First-principles data

Rb2LaYO4 [No. 10] was studied in HSE06 (remark: doubtful: it includes the strain energy of another functional's geometry), where its E_f equals -2.8 eV atom⁻¹.
Within mBEEF, Li3AgSc4Se8 [P-3m1] is found to have a hole conductivity effective mass (directional harmonic mean) of 0.382 mₑ.